{"compound": "GeBi4Te7", "space_group": "P-3m1", "method": "DFT-LDA", "calculated band gap [eV]": 0.3, "expt.": "band gap = 0.22 eV (0 K)"}
{"compound": "WMo3S6Se2", "space_group": "P3m1", "system": "ε_biax = +4.5% in the (0001) plane, all other strains zero", "method": "PBE+D3(BJ)", "mean distance to the nearest neighbour [Å]": 2.458, "shortest distance from S to its first shell of neighbours [Å]": 2.432, "longest distance from S to its first shell of neighbours [Å]": 2.448}